Simulation summary

- Ni<sub>7</sub>Si<sub>4</sub> (P-6m2, hexagonal), +1% biaxial strain in the (0001) plane: LDA volume 11 Å³ per atom